When the aqueous cleavage of the Si-O bond of SiH-O at a corner of the cage Si4O6, whose other corners bear H (a cluster model of hydrogen silsesquioxane) by water (helped by H3PO4) (1 M etchant, 3 more waters treated explicitly, associative channel) is calculated with PBE0-D3(BJ)/SMD//B3LYP-D4 (remark: this method missed its lab check), the ΔG$_{RC}$ relative to isolated reactants (T = 25 °C) is 28.7 kJ/mol, the free energy of the Si–O bond-forming transition state TS1 relative to the isolated reactants at 25 °C is 34.9 kJ/mol, the Gibbs energy change from the separated reactants to the first intermediate (adduct) at 25 °C is 21.5 kJ/mol, the Gibbs energy at 25 °C of the second transition state, where the silicon–oxygen bond forms, referenced to infinitely separated reactants is 51.6 kJ/mol, the G(INT2, adduct) − G(separated reactants) at 25 °C is 43.7 kJ/mol and the Gibbs energy ΔG of the Si–O bond-breaking transition state TS3 at 25 °C referenced to infinitely separated reactants is 57.1 kJ/mol.

When HF$_2$⁻ attack on a SiH(GeH$_3$)(OH)-GeH$_3$ cluster representing SiGe with Si–Ge bond rupture in aqueous medium (1 M etchant, 3 more waters treated explicitly, associative channel) is calculated with ωB97M-V/C-PCM//B3LYP-D4 (remark: this method missed its lab check), the ΔG$_{RC}$ relative to isolated reactants (T = 25 °C) is 22.6 kJ/mol, the free energy of the Si–F bond-forming transition state TS1 relative to the isolated reactants at 25 °C is 46.2 kJ/mol, the Gibbs energy change from the separated reactants to the first intermediate (adduct) at 25 °C is 29.8 kJ/mol, the ΔG of TS2 vs. separated reactants (Si–Ge cleavage, 25 °C) is 41.4 kJ/mol, the free energy of intermediate 2, with the bond cleaved and a new group on the centre, relative to the isolated reactants at 25 °C is 38.3 kJ/mol and the ΔG‡ for Si-F bond formation via TS3 measured from the separated reactants at 25 °C is 52.0 kJ/mol.

We ran ωB97M-V/SMD//B3LYP-D4 on the reaction in water of the OH⁻ anion with the silicon nitride model compound Si(NHSiH$_3$)F$_2$-NHSiH$_3$ to break the Si–N bond (1 M etchant, 3 more waters treated explicitly, associative channel) (remark: this method missed its lab check) and found that its ΔG$_{RC}$ relative to isolated reactants (T = 25 °C) is 29.4 kJ/mol, its G(TS1) − G(separated reactants) for Si–O bond formation with H transfer at 25 °C is 42.4 kJ/mol, its Gibbs energy change from the separated reactants to the first intermediate (adduct) at 25 °C is -50.0 kJ/mol, its ΔG of TS2 vs. separated reactants (H transfer, 25 °C) is 5.0 kJ/mol, its G(INT2, adduct) − G(separated reactants) at 25 °C is 1.5 kJ/mol and its G$_{rel}$ of the product complex (25 °C, reference: infinitely separated reactants) is -73.0 kJ/mol.

We ran ωB97M-V/SMD//B3LYP-D4 on acid-mediated hydrolysis of the silicon–fluorine bond by aqueous H$_3$O⁺ on a halogen-etched silicon surface modeled as a Si(SiH$_3$)$_3$–F cluster (no further explicit waters, etchant at 1 mol/L, direct path with no adduct) (remark: this method missed its lab check; with so few waters the separated reactants lie too high, so the etchant seems too reactive) and found that its ΔG$_{RC}$ relative to isolated reactants (T = 25 °C) is 21.2 kJ/mol, its Gibbs energy of activation Δ‡G at 25 °C referenced to the separated reactants (Si–O bond making, Si–F bond breaking, hydrogen transfer) is 182.3 kJ/mol and its G$_{rel}$ of the product complex (25 °C, reference: infinitely separated reactants) is 69.7 kJ/mol.

We ran ωB97M-V/C-PCM//B3LYP-D4 on H$_3$PO$_4$ attack on a GeCl(OH)$_2$-OGeH$_3$ cluster representing GeO$_2$ with Ge–O bond rupture in aqueous medium (1 M etchant, 3 more waters treated explicitly, associative channel) (remark: this method missed its lab check) and found that its ΔG$_{RC}$ relative to isolated reactants (T = 25 °C) is 13.2 kJ/mol, its free energy of the Ge–O bond-forming transition state TS1 relative to the isolated reactants at 25 °C is 18.3 kJ/mol, its Gibbs energy change from the separated reactants to the first intermediate (adduct) at 25 °C is 9.8 kJ/mol, its ΔG of TS2 vs. separated reactants (H transfer, 25 °C) is 14.5 kJ/mol, its G(INT2, adduct) − G(separated reactants) at 25 °C is 15.6 kJ/mol and its G$_{rel}$ of the product complex (25 °C, reference: infinitely separated reactants) is 58.0 kJ/mol.

When the aqueous cleavage of the Si-N bond of SiF3-NH2 (a cluster model of silicon nitride) by acid hydrolysis with H3O⁺ (3 further explicit waters, etchant at 1 mol/L, associative path) is calculated with ωB97M-V/C-PCM//B3LYP-D4 (remark: this method missed its lab check; probably too high, as the hydronium must stay beside the bond), the ΔG$_{RC}$ relative to isolated reactants (T = 25 °C) is 41.0 kJ/mol, the G(TS1) − G(separated reactants) for Si–O bond formation with H transfer at 25 °C is 72.1 kJ/mol, the Gibbs energy change from the separated reactants to the first intermediate (adduct) at 25 °C is 46.5 kJ/mol, the G(INT2, adduct) − G(separated reactants) at 25 °C is -15.1 kJ/mol, the G(INT3, adduct) − G(separated reactants) at 25 °C is -21.1 kJ/mol and the Gibbs energy of the fourth transition state relative to the separated reactants (Si-N breaks and 3 H transfers, 25 °C) is 23.9 kJ/mol.

We ran LC-ωPBE-D3(BJ)/SMD//B3LYP-D4 on the aqueous cleavage of the Si-H bond of Si(OSiH3)(SiH3)(OH)-H (a cluster model of silicon with oxygen) by HF (1 M etchant, 3 more waters treated explicitly, associative channel) (remark: this method missed its lab check) and found that its ΔG$_{RC}$ relative to isolated reactants (T = 25 °C) is 19.7 kJ/mol, its Gibbs activation energy ΔG‡ of TS1 measured from the separate reactants (3 H transfers with formation of the Si-F bond, 25 °C) is 57.1 kJ/mol, its ΔG(INT) vs. separated reactants (adduct, 25 °C) is 21.8 kJ/mol, its Gibbs free energy of TS2 (Si–H cleavage and 3 H transfers) relative to the separated reactants at 25 °C is 74.2 kJ/mol and its G$_{rel}$ of the product complex (25 °C, reference: infinitely separated reactants) is -81.6 kJ/mol.

When water-induced Ge–Si bond scission in aqueous Ge(SiH$_3$)$_3$-SiH$_3$ (a molecular model of SiGe) (direct mechanism in pure water, no adduct, 3 extra explicit H2O) is calculated with PBE0-D3(BJ)/SMD//B3LYP-D4 (remark: this method missed its lab check), the ΔG$_{RC}$ relative to isolated reactants (T = 25 °C) is 24.6 kJ/mol, the Gibbs energy of activation Δ‡G at 25 °C referenced to the separated reactants (Ge–O bond making, Ge–Si bond breaking, hydrogen transfer) is 214.1 kJ/mol and the G$_{rel}$ of the product complex (25 °C, reference: infinitely separated reactants) is 54.4 kJ/mol.

We ran LC-ωPBE-D3(BJ)/SMD//B3LYP-D4 on Si–C bond cleavage in the SiC or SiCO cluster model Si(OH)F$_2$-CH$_2$SiH$_3$ by F⁻ in aqueous solution (1 M etchant, 3 more waters treated explicitly, associative channel) (remark: this method missed its lab check) and found that its ΔG$_{RC}$ relative to isolated reactants (T = 25 °C) is 15.5 kJ/mol, its free energy of the Si–F bond-forming transition state TS1 relative to the isolated reactants at 25 °C is 30.6 kJ/mol, its ΔG(INT) vs. separated reactants (adduct, 25 °C) is 9.2 kJ/mol, its Gibbs energy of the second transition state relative to the separated reactants (Si-O forms, Si-C breaks and H transfer, 25 °C) is 147.1 kJ/mol and its G$_{rel}$ of the product complex (25 °C, reference: infinitely separated reactants) is -77.3 kJ/mol.

When the aqueous cleavage of the Si-O bond of Si(OSiH3)F2-OSiH3 (a cluster model of SiO2) by water (helped by HF) (3 further explicit waters, etchant at 1 mol/L, associative path) is calculated with ωB97M-V/SMD//B3LYP-D4 (remark: this method missed its lab check), the ΔG$_{RC}$ relative to isolated reactants (T = 25 °C) is 33.0 kJ/mol, the free energy of the Si–O bond-forming transition state TS1 relative to the isolated reactants at 25 °C is 46.0 kJ/mol, the Gibbs energy change from the separated reactants to the first intermediate (adduct) at 25 °C is 38.7 kJ/mol, the Gibbs free energy change from the isolated reactants to the second transition state (involving 2 H transfers) at 25 °C is 56.9 kJ/mol, the G(INT2, adduct) − G(separated reactants) at 25 °C is 40.9 kJ/mol and the G(INT3, adduct) − G(separated reactants) at 25 °C is 57.5 kJ/mol.

We ran ωB97M-V/SMD//B3LYP-D4 on the aqueous-phase Si-Si bond-breaking reaction of HF with SiH$_2$(OH)-Si(SiH$_3$)(GeH$_3$)$_2$ (a model compound for SiGe) (1 M etchant, 3 more waters treated explicitly, associative channel) (remark: this method missed its lab check) and found that its ΔG$_{RC}$ relative to isolated reactants (T = 25 °C) is 21.7 kJ/mol, its Gibbs activation energy ΔG‡ of TS1 measured from the separate reactants (2 H transfers with formation of the Si-F bond, 25 °C) is 54.3 kJ/mol, its Gibbs energy change from the separated reactants to the first intermediate (adduct) at 25 °C is 47.4 kJ/mol, its relative Gibbs energy of TS2 (Si-Si cleavage, 25 °C, separated reactants = 0) is 59.5 kJ/mol, its free energy of intermediate 2, with the bond cleaved and a new group on the centre, relative to the isolated reactants at 25 °C is 44.5 kJ/mol and its G$_{rel}$ of the product complex (25 °C, reference: infinitely separated reactants) is -86.7 kJ/mol.

We ran DLPNO-CCSD(T)/CBS//B3LYP-D4 plus ωB97M-V/SMD solvation on the aqueous oxidation of the Si-B bond of SiH2(OH)-BH3⁻ (a cluster model of boron-doped silicon) by HO2⁻ (oxidation by a one-step mechanism, 1 mol dm⁻³ etchant, 3 explicit water molecules added) (remark: this method missed its lab check; continuum solvation is poor at so high a charge) and found that its ΔG$_{RC}$ relative to isolated reactants (T = 25 °C) is 17.5 kJ/mol, its Gibbs energy of the transition state relative to the separated reactants (Si-O forms, B-O forms, Si-B breaks, O-O breaks and H transfer, 25 °C) is 76.1 kJ/mol and its G$_{rel}$ of the product complex (25 °C, reference: infinitely separated reactants) is -481.6 kJ/mol.

We ran ωB97M-V/C-PCM//B3LYP-D4 on the aqueous cleavage of the Si-O bond of Si(SiH3)3-OH (a cluster model of silicon) by HF with H3O⁺ (extra explicit H2O: 3, etchant: 1 mol/L, preassociated, pathway: direct, no adduct) (remark: this method missed its lab check) and found that its ΔG$_{RC}$ relative to isolated reactants (T = 25 °C) is 28.5 kJ/mol, its transition-state free energy at 25 °C for silicon–fluorine bond formation, silicon–oxygen bond cleavage and 3 hydrogen transfers, referenced to infinitely separated reactants is 48.6 kJ/mol and its G$_{rel}$ of the product complex (25 °C, reference: infinitely separated reactants) is 3.2 kJ/mol.

We ran ωB97M-V/SMD//B3LYP-D4 on the aqueous cleavage of the Zr-O bond of Zr(OH)2F-OZr(OH)3 (a cluster model of ZrO2) by acid hydrolysis with H3O⁺ (3 further explicit waters, etchant at 1 mol/L, hydrolysis) (remark: this method missed its lab check; includes the metal's uptake of water; the metal may hold too few waters; forms with a further bridge, which can be much lower, were left out) and found that its ΔG$_{RC}$ relative to isolated reactants (T = 25 °C) is -118.0 kJ/mol, its ΔG$_{TS}$ relative to the free reactants for Zr–O bond scission at 25 °C is -57.0 kJ/mol and its G$_{rel}$ of the product complex (25 °C, reference: infinitely separated reactants) is -81.2 kJ/mol.

When Zr–N bond scission by H$_3$PO$_4$(aq) in the Zr(OH)$_3$-NH$_2$ cluster model of an oxidized Zr nitride surface (3 additional explicit water molecules, 1 M etchant, pathway in which the metal first binds the incoming group) is calculated with PBE0-D3(BJ)/SMD//B3LYP-D4 (remark: this method missed its lab check; includes the metal's uptake of water; the metal may hold too few waters), the ΔG$_{RC}$ relative to isolated reactants (T = 25 °C) is -111.4 kJ/mol, the free energy of the Zr–O bond-forming transition state TS1 relative to the isolated reactants at 25 °C is -73.8 kJ/mol, the G$_{rel}$ of the 1st intermediate (intact bond, new metal-bound group other than H2O, T = 25 °C, referenced to separated reactants) is -146.4 kJ/mol, the Gibbs energy at 25 °C of the second transition state, where the zirconium–oxygen bond forms, referenced to infinitely separated reactants is -105.0 kJ/mol, the ΔG of the second intermediate vs. separated reactants (bond intact, new ligand other than H2O on the metal, 25 °C) is -144.3 kJ/mol and the ΔG(TS3, Zr–N cleavage + H transfer) vs. separated reactants at 25 °C is -102.3 kJ/mol.

When the aqueous cleavage of the Si-N bond of SiCl(OH)2-NHSiH3 (a cluster model of nitride with leftover Cl) by OH⁻ (3 further explicit waters, etchant at 1 mol/L, associative path) is calculated with ωB97M-V/C-PCM//B3LYP-D4 (remark: this method missed its lab check), the ΔG$_{RC}$ relative to isolated reactants (T = 25 °C) is -26.7 kJ/mol, the G(TS1) − G(separated reactants) for Si–O bond formation with H transfer at 25 °C is 32.0 kJ/mol, the ΔG(INT) vs. separated reactants (adduct, 25 °C) is -35.4 kJ/mol, the free energy at 25 °C of the transition state TS2 for Si–N cleavage with 2-fold H transfer relative to the reactants at infinite separation is 42.1 kJ/mol and the G$_{rel}$ of the product complex (25 °C, reference: infinitely separated reactants) is -57.0 kJ/mol.

We ran r2SCAN-D4/SMD//B3LYP-D4 on Si-C bond breaking by OH⁻ in the water-solvated Si(OSiH$_3$)(OH)$_2$-CH$_3$ cluster model of a low-permittivity organosilicate (1 M etchant, 3 more waters treated explicitly, associative channel) (remark: this method missed its lab check) and found that its ΔG$_{RC}$ relative to isolated reactants (T = 25 °C) is -12.7 kJ/mol, its G(TS1) − G(separated reactants) for Si–O bond formation with H transfer at 25 °C is 48.2 kJ/mol, its ΔG(INT) vs. separated reactants (adduct, 25 °C) is 26.8 kJ/mol, its ΔG‡(TS2) with respect to the separated reactants for Si–C scission with H transfer at 25 °C is 119.0 kJ/mol and its G$_{rel}$ of the product complex (25 °C, reference: infinitely separated reactants) is -106.1 kJ/mol.

When water-induced Ge–O bond scission in aqueous Ge(OGeH$_3$)(OH)$_2$-OGeH$_3$ (a molecular model of GeO$_2$) (associative mechanism, in pure water, 3 extra water molecules treated explicitly) is calculated with PBE0-D3(BJ)/SMD//B3LYP-D4 (remark: this method missed its lab check), the ΔG$_{RC}$ relative to isolated reactants (T = 25 °C) is 8.9 kJ/mol, the Gibbs energy change from the separated reactants to the first intermediate (adduct) at 25 °C is 34.9 kJ/mol, the G(INT2, adduct) − G(separated reactants) at 25 °C is 61.0 kJ/mol, the G(INT3, adduct) − G(separated reactants) at 25 °C is 38.9 kJ/mol, the ΔG(isolated reactants → Ge–O cleavage TS4) at 25 °C is 40.2 kJ/mol and the G$_{rel}$ of the product complex (25 °C, reference: infinitely separated reactants) is 12.4 kJ/mol.

We ran r2SCAN-D4/SMD//B3LYP-D4 on HF$_2$⁻ attack on a Si(OH)$_3$-NHBH$_2$ cluster representing SiBN with Si–N bond rupture in aqueous medium (1 M etchant, 3 more waters treated explicitly, associative channel) (remark: this method missed its lab check) and found that its ΔG$_{RC}$ relative to isolated reactants (T = 25 °C) is -0.9 kJ/mol, its free energy of the Si–F bond-forming transition state TS1 relative to the isolated reactants at 25 °C is 55.3 kJ/mol, its Gibbs energy change from the separated reactants to the first intermediate (adduct) at 25 °C is 23.9 kJ/mol, its G(INT2, adduct) − G(separated reactants) at 25 °C is 62.5 kJ/mol, its Gibbs energy ΔG of the Si–N bond-breaking transition state TS3 at 25 °C referenced to infinitely separated reactants is 64.7 kJ/mol and its G$_{rel}$ of the product complex (25 °C, reference: infinitely separated reactants) is -54.7 kJ/mol.

We ran ωB97M-V/C-PCM//B3LYP-D4 on the aqueous cleavage of the Si-N bond of Si(OH)3-NH2 (a cluster model of silicon nitride) by water (no further explicit waters, etchant at 1 mol/L, associative path) (remark: this method missed its lab check) and found that its ΔG$_{RC}$ relative to isolated reactants (T = 25 °C) is 6.0 kJ/mol, its G(TS1) − G(separated reactants) for Si–O bond formation with H transfer at 25 °C is 97.6 kJ/mol, its ΔG(INT) vs. separated reactants (adduct, 25 °C) is -9.8 kJ/mol, its ΔG of TS2 vs. separated reactants (Si–N cleavage, 25 °C) is -4.9 kJ/mol and its G$_{rel}$ of the product complex (25 °C, reference: infinitely separated reactants) is -43.1 kJ/mol.

When Si–N bond cleavage by OH⁻ at SiF$_2$-NH in the SiF$_2$NH(SiH$_2$NH)$_2$ ring (silicon nitride cluster model) in aqueous solution (1 M etchant, 3 more waters treated explicitly, associative channel) is calculated with PBE0-D3(BJ)/SMD//B3LYP-D4 (remark: this method missed its lab check), the ΔG$_{RC}$ relative to isolated reactants (T = 25 °C) is 25.4 kJ/mol, the free energy of the Si–O bond-forming transition state TS1 relative to the isolated reactants at 25 °C is 59.0 kJ/mol, the Gibbs energy change from the separated reactants to the first intermediate (adduct) at 25 °C is -18.7 kJ/mol, the ΔG of TS2 vs. separated reactants (H transfer, 25 °C) is 10.6 kJ/mol, the G(INT2, adduct) − G(separated reactants) at 25 °C is 8.7 kJ/mol and the G$_{rel}$ of the product complex (25 °C, reference: infinitely separated reactants) is -67.4 kJ/mol.

When the two-HF pathway for Si–O cleavage in the Si(OSiH$_3$)$_2$(OH)-OSiH$_3$ model of SiO$_2$ in aqueous solution (associative mechanism, 3 additional explicit waters, preformed etchant complex at 1 mol/L) is calculated with PBE0-D3(BJ)/SMD//B3LYP-D4 (remark: this method missed its lab check), the ΔG$_{RC}$ relative to isolated reactants (T = 25 °C) is 25.5 kJ/mol, the free energy of the Si–F bond-forming transition state TS1 relative to the isolated reactants at 25 °C is 69.5 kJ/mol, the Gibbs energy change from the separated reactants to the first intermediate (adduct) at 25 °C is 54.1 kJ/mol, the G(INT2, adduct) − G(separated reactants) at 25 °C is 51.9 kJ/mol and the G$_{rel}$ of the product complex (25 °C, reference: infinitely separated reactants) is 24.3 kJ/mol.

We ran PBE0-D3(BJ)/SMD//B3LYP-D4 on the aqueous cleavage of the Al-O bond of Al(OH)2(H2O)-OSi(OH)3 (a cluster model of a silicate of Al) by HO2⁻ (keeping its O-O bond) (3 further explicit waters, etchant at 1 mol/L, a path on which the metal first binds the new group) (remark: this method missed its lab check; includes the metal's uptake of water; the metal may hold too few waters; forms with a further bridge, which can be much lower, were left out) and found that its ΔG$_{RC}$ relative to isolated reactants (T = 25 °C) is -73.5 kJ/mol, its Gibbs activation energy ΔG‡ of TS1 measured from the separate reactants (2 H transfers with formation of the Al-O bond, 25 °C) is -13.2 kJ/mol, its G$_{rel}$ of the 1st intermediate (intact bond, new metal-bound group other than H2O, T = 25 °C, referenced to separated reactants) is -65.7 kJ/mol, its Gibbs free energy change from the isolated reactants to the second transition state (involving 2 H transfers) at 25 °C is -5.4 kJ/mol, its ΔG of the second intermediate vs. separated reactants (bond intact, new ligand other than H2O on the metal, 25 °C) is -19.3 kJ/mol and its Gibbs energy ΔG of the Al–O bond-breaking transition state TS3 at 25 °C referenced to infinitely separated reactants is -15.0 kJ/mol.

We ran ωB97M-V/SMD//B3LYP-D4 on the aqueous cleavage of the B-N bond of B(OH)2-NHB(NH2)2 (a cluster model of boron nitride) by acid hydrolysis with H3O⁺ (1 M etchant, 3 more waters treated explicitly, associative channel) (remark: this method missed its lab check) and found that its ΔG$_{RC}$ relative to isolated reactants (T = 25 °C) is -9.7 kJ/mol, its free energy of the B–O bond-forming transition state TS1 relative to the isolated reactants at 25 °C is 34.2 kJ/mol, its Gibbs energy change from the separated reactants to the first intermediate (adduct) at 25 °C is 14.7 kJ/mol, its ΔG of TS2 vs. separated reactants (H transfer, 25 °C) is 20.9 kJ/mol, its G(INT2, adduct) − G(separated reactants) at 25 °C is 15.6 kJ/mol and its G$_{rel}$ of the product complex (25 °C, reference: infinitely separated reactants) is -32.2 kJ/mol.

We ran PBE0-D3(BJ)/SMD//B3LYP-D4 on aqueous-phase hydrolysis of the Si–O linkage in Si(CH$_3$)(OH)$_2$-OSi(OH)$_3$, a cluster mimicking a low-dielectric-constant organosilicate, with the assistance of H$_3$PO$_4$ (3 extra explicit H2O, [etchant] = 1 M, direct route, no adduct) (remark: this method missed its lab check) and found that its ΔG$_{RC}$ relative to isolated reactants (T = 25 °C) is 3.2 kJ/mol, its Gibbs free energy of the transition state (Si–O formation, Si–O cleavage and 2 H transfers) relative to the separated reactants at 25 °C is 80.5 kJ/mol and its G$_{rel}$ of the product complex (25 °C, reference: infinitely separated reactants) is 10.1 kJ/mol.

We ran DLPNO-CCSD(T)/CBS//B3LYP-D4 plus ωB97M-V/SMD solvation on the aqueous cleavage of the Si-F bond of Si(OSiH3)3-F (a cluster model of fluorinated SiO2) by water (associative mechanism, in pure water, 3 extra water molecules treated explicitly) (remark: this method missed its lab check) and found that its ΔG$_{RC}$ relative to isolated reactants (T = 25 °C) is 27.8 kJ/mol, its free energy of the Si–O bond-forming transition state TS1 relative to the isolated reactants at 25 °C is 54.8 kJ/mol, its Gibbs energy change from the separated reactants to the first intermediate (adduct) at 25 °C is 50.1 kJ/mol, its Gibbs free energy change from the isolated reactants to the second transition state (involving 3 H transfers) at 25 °C is 74.9 kJ/mol, its G(INT2, adduct) − G(separated reactants) at 25 °C is 62.0 kJ/mol and its G(INT3, adduct) − G(separated reactants) at 25 °C is 74.9 kJ/mol.

When the OH⁻-induced splitting of the Si–Si linkage in Si(SiH$_3$)(OH)$_2$-SiH$_3$ (a molecular model of silicon) in water with N(CH$_3$)$_4$⁺ present (associative mechanism, 3 additional explicit waters, preformed etchant complex at 1 mol/L) is calculated with PBE0-D3(BJ)/SMD//B3LYP-D4 (remark: this method missed its lab check), the ΔG$_{RC}$ relative to isolated reactants (T = 25 °C) is -28.1 kJ/mol, the free energy of the Si–O bond-forming transition state TS1 relative to the isolated reactants at 25 °C is 31.8 kJ/mol, the Gibbs energy change from the separated reactants to the first intermediate (adduct) at 25 °C is 12.9 kJ/mol, the free energy of intermediate 2, with the bond cleaved and a new group on the centre, relative to the isolated reactants at 25 °C is -19.7 kJ/mol, the ΔG(TS3, H transfer) vs. separated reactants at 25 °C is -20.0 kJ/mol and the G$_{rel}$ of the product complex (25 °C, reference: infinitely separated reactants) is -109.4 kJ/mol.

When the SiH(OH)$_2$–OSiH$_3$ + OH⁻ reaction in water (Si–O cleavage, cluster model of HSQ) (1 M etchant, 3 more waters treated explicitly, associative channel) is calculated with LC-ωPBE-D3(BJ)/SMD//B3LYP-D4 (remark: this method missed its lab check), the ΔG$_{RC}$ relative to isolated reactants (T = 25 °C) is -9.4 kJ/mol, the free energy of the Si–O bond-forming transition state TS1 relative to the isolated reactants at 25 °C is 44.9 kJ/mol, the ΔG(INT) vs. separated reactants (adduct, 25 °C) is 13.5 kJ/mol, the ΔG of TS2 vs. separated reactants (Si–O cleavage, 25 °C) is 24.8 kJ/mol and the G$_{rel}$ of the product complex (25 °C, reference: infinitely separated reactants) is -7.1 kJ/mol.

We ran PBE0-D3(BJ)/SMD//B3LYP-D4 on H$_3$PO$_4$-induced Si–O bond rupture in aqueous solution for the borosilicate glass model SiF$_3$-OB(OH)$_2$ (1 M etchant, 3 more waters treated explicitly, associative channel) (remark: this method missed its lab check) and found that its ΔG$_{RC}$ relative to isolated reactants (T = 25 °C) is 27.7 kJ/mol, its Gibbs energy change from the separated reactants to the first intermediate (adduct) at 25 °C is 8.1 kJ/mol, its free energy of the second transition state (Si–O bond formation and hydrogen transfer) with respect to the isolated reactants at 25 °C is 28.3 kJ/mol, its G(INT2, adduct) − G(separated reactants) at 25 °C is 12.1 kJ/mol, its G(INT3, adduct) − G(separated reactants) at 25 °C is 19.4 kJ/mol and its ΔG(separated reactants → adduct Int4) at 25 °C is 30.4 kJ/mol.

When Si–O bond scission in Si(CH$_3$)$_2$F–OSiH$_3$ (low-k SiCOH cluster model) by HF together with H$_3$O⁺ in water (extra explicit H2O: 3, etchant: 1 mol/L, preassociated, pathway: direct, no adduct) is calculated with LC-ωPBE-D3(BJ)/SMD//B3LYP-D4 (remark: this method missed its lab check), the ΔG$_{RC}$ relative to isolated reactants (T = 25 °C) is 31.6 kJ/mol, the transition-state free energy at 25 °C for silicon–fluorine bond formation, silicon–oxygen bond cleavage and 3 hydrogen transfers, referenced to infinitely separated reactants is 93.1 kJ/mol and the G$_{rel}$ of the product complex (25 °C, reference: infinitely separated reactants) is 27.1 kJ/mol.

When the aqueous cleavage of the Si-O bond of Si(C2H5)(OH)2-OSiH3 (a cluster model of a low-k film or a silane's monolayer) by HF with H3O⁺ (associative mechanism, 3 additional explicit waters, preformed etchant complex at 1 mol/L) is calculated with PBE0-D3(BJ)/SMD//B3LYP-D4 (remark: this method missed its lab check), the ΔG$_{RC}$ relative to isolated reactants (T = 25 °C) is 9.4 kJ/mol, the Gibbs activation energy ΔG‡ of TS1 measured from the separate reactants (3 H transfers with formation of the Si-F bond, 25 °C) is 66.7 kJ/mol, the Gibbs energy change from the separated reactants to the first intermediate (adduct) at 25 °C is 34.0 kJ/mol, the ΔG of TS2 vs. separated reactants (H transfer, 25 °C) is 57.3 kJ/mol, the G(INT2, adduct) − G(separated reactants) at 25 °C is 50.3 kJ/mol and the ΔG(TS3, Si–O cleavage + H transfer) vs. separated reactants at 25 °C is 55.9 kJ/mol.

When aqueous silicon–silicon bond oxidation in the SiH$_2$F–SiH$_3$ cluster model of Si with peracetic acid as the oxidizer (multistep oxidation in 1 M etchant with 3 extra explicit solvent waters) is calculated with r2SCAN-D4/SMD//B3LYP-D4 (remark: this method missed its lab check), the ΔG$_{RC}$ relative to isolated reactants (T = 25 °C) is 23.2 kJ/mol, the Gibbs activation energy ΔG‡ of TS1 measured from the separate reactants (2 H transfers with formation of the Si-O bond, 25 °C) is 25.6 kJ/mol, the ΔG(INT) vs. separated reactants (adduct, 25 °C) is 27.3 kJ/mol, the Gibbs energy at 25 °C of the 2nd TS (forming bond Si–O, breaking bonds Si–Si and O–O, 2 hydrogen transfers) minus that of the separated reactants is 28.0 kJ/mol and the G$_{rel}$ of the product complex (25 °C, reference: infinitely separated reactants) is -500.1 kJ/mol.